Computed values

r2SCAN meta-GGA predicts that a Zn atom (bonded to 5 O; 3.52 Å from the defect) at interstitial H (charge +1; as a hydroxyl; nearest metals Zn at 2.4 Å, Zn at 2.5 Å, Zn at 2.6 Å, Zn at 2.8 Å and Zn at 2.8 Å) in amorphous gallium zinc oxide with an atomic Ga:Zn ratio of 1:5 (remark: not checked against measurements; a learned potential made the glass; without the cell's charged background, about 0.2 eV higher per unit of positive charge; with the core hole its sign may differ) has an initial-state contribution to the Zn 1s binding energy shift from the average over Zn atoms in the defect-free film of 0.03 eV and an initial-state Zn 1s core-level shift (CLS) from the same atom's binding energy in the pristine structure of -0.04 eV.
r2SCAN meta-GGA gives a Zn atom (bonded to 3 O; to 4 O without the defect; 2.96 Å from the defect) at interstitial H (charge -1; as H on metal; nearest metals Zn at 1.6 Å, Zn at 1.9 Å, In at 2.2 Å, Zn at 3.0 Å and Zn at 3.1 Å) in amorphous indium zinc oxide with an atomic In:Zn ratio of 1:3 (remark: not checked against measurements; a learned potential made the glass; usually not the lowest form at this charge; without the cell's charged background, about 0.2 eV higher per unit of positive charge; with the core hole its sign may differ) an initial-state contribution to the Zn 1s binding energy shift from the average over Zn atoms in the defect-free film of 1.04 eV and an initial-state Zn 1s core-level shift (CLS) from the same atom's binding energy in the pristine structure of 0.30 eV.
r2SCAN meta-GGA gives a Zn atom (bonded to 4 O; 3.79 Å from the defect) at an O vacancy (charge +2; the missing O was bonded to 1 In and 3 Zn; nearest metals Zn at 2.2 Å, Zn at 2.2 Å, Zn at 2.3 Å, In at 2.4 Å and Zn at 3.0 Å) in amorphous InGaZnO_x (In/Ga/Zn molar ratio 1/3/6) (remark: not checked against measurements; a learned potential made the glass; includes a lasting rearrangement of the glass; without the cell's charged background, about 0.2 eV higher per unit of positive charge; with the core hole its sign may differ) an initial-state contribution to the Zn 1s binding energy shift from the average over Zn atoms in the defect-free film of 0.22 eV and an initial-state Zn 1s core-level shift (CLS) from the same atom's binding energy in the pristine structure of -0.13 eV.
r2SCAN meta-GGA predicts that a Zn atom (with a share of the trapped electrons; neighbours O at 1.91 and 2.03 Å; nearest metal Zn at 2.34 Å; 2.6 Å from the defect) at interstitial H (charge -1; as a hydroxyl; nearest metals Zn at 2.3 Å, Zn at 2.3 Å, Zn at 2.6 Å, In at 2.6 Å and In at 2.6 Å) in amorphous indium zinc oxide with an atomic In:Zn ratio of 1:5 (remark: not checked against measurements; a learned potential made the glass; metals trap two of the electrons, and in HSE06 such forms are almost never as stable as charge +1; without the cell's charged background, about 0.2 eV higher per unit of positive charge; with the core hole its sign may differ) has an initial-state contribution to the Zn 1s binding energy shift from the average over Zn atoms in the defect-free film of 1.41 eV and an initial-state Zn 1s core-level shift (CLS) from the same atom's binding energy in the pristine structure of 0.93 eV.